Simulation summary

HgZn2 [Cmcm], (010) surface
functional: r2SCAN+rVV10
WF: 4.5 eV

Be2PH [I-42d], (100) surface
functional: r2SCAN
remark: perhaps lowered by a distortion
surface energy: 0.2 J m⁻²

Mg4VO5 [P63/mmc]
functional: r2SCAN+U
D_calc: 4.01 g/cm³
signed distance to the hull of all other phases (positive above): 6 meV atom⁻¹

Li2BeGeS4 [C2221]
functional: r2SCAN
formation energy: -1.1 eV/atom

AcMoO3 [Pnma]
functional: r2SCAN+U
atomic volume: 14 Å^3/atom

GdAlNb2O6 [Ima2], (010) surface
functional: r2SCAN
surface energy: 1.7 J m⁻²

NdTeSe [P4/nmm]
functional: r2SCAN+rVV10
remark: 4f moments left out
magnetization M: 0.0 μB per atom

Mg3InB2 [P3m1]
functional: r2SCAN
shear modulus of elasticity: 40 GPa
modulus of elasticity: 102 GPa

Tb3ThC2 [R-3m]
functional: vdW-DF-cx
formation energy: -0.3 eV/atom

Ga2Se5 [I4/m], gap: own, wavelength: 800, thickness: 500
functional: r2SCAN
computed absorption onset offset E_onset − Eg: 0.03 eV
computed EP at the smallest direct gap: 2.23 eV
refractive index n (λ = 800 nm): 3.27
double refraction for 800 nm light: 0.830

ScTiBe10 [P6/mmm]
functional: r2SCAN
magnetization M: 0.0 μB per atom

IrB2 [Pmmn]
functional: HSE06
atomic volume: 9 Å^3/atom

BaGe2O5 [Cmce]
functional: r2SCAN
atomic volume: 12 Å^3/atom

CuGa [P-6m2]
functional: G0W0@r2SCAN
inelastic lifetime τ of 2 eV electrons in the G0W0 approximation: 15.6 fs
G0W0 electron inelastic mean free path at 2 eV: 22.7 nm
G0W0 electron inelastic mean free path at 5 eV: 5.7 nm
G0W0 hole lifetime at 2 eV: 18.7 fs
hole λ_inel (2 eV, G₀W₀): 14.0 nm

Fe3Co9Si4 [Cmmm]
functional: r2SCAN
atomic volume: 11 Å^3/atom

PtAu4H [R-3m]
functional: r2SCAN+D4
lowest Drude plasma frequency in any crystal direction: 3.79 eV
intraband plasma frequency maximised over crystal directions: 8.41 eV
plasma frequency for light polarized along a: 8.41 eV
plasma frequency along the b axis: 8.41 eV
plasma frequency ωp along c: 3.79 eV
rms electron velocity at the Fermi level: 10.56 10⁵ m/s

PbGeSe2 [R3m], (21-34) surface
functional: r2SCAN+rVV10
surface energy: 0.4 J m⁻²

Y2AlGe2 [Immm]
functional: r2SCAN
magnetization M: 0.0 μB per atom

Pr2CuSn4 [Pnma]
functional: r2SCAN
second-highest principal plasma energy divided by the highest: 0.97
flat-surface absorptance averaged over the solar spectrum: 41 %
visible light transmittance of a film 10 nm thick: 23 %
plasmonic FOM (−Re ε/Im ε) at 633 nm: 0.05
R at 633 nm: 55 %
absolute reflectance anisotropy between polarizations at 633 nm: 6 points

Li3Al4AsS6 [R3], temperature: 300
functional: r2SCAN
lattice thermal conductivity along [001] at 300 K obtained by solving the BTE with r2SCAN force constants: 19.08 W/m·K

AlSiSe [R-3m]
functional: r2SCAN+D4
D_calc: 3.01 g/cm³

CuMg2Se6 [P21/c]
functional: r2SCAN+rVV10
photon-energy span of the optically clear window above the lowest-lying plasmon mode: 0.00 eV
hyperbolic bandwidth: 0.08 eV
chroma in the L*a*b* color space: 5
L*: 60
a*: -3
color coordinate b*: 4

HfGeS4 [C2/m]
functional: HSE06
computed lowest direct bandgap: 2.26 eV

W3MoB4Se11S [P-3m1]
functional: r2SCAN+rVV10
K0: 49 GPa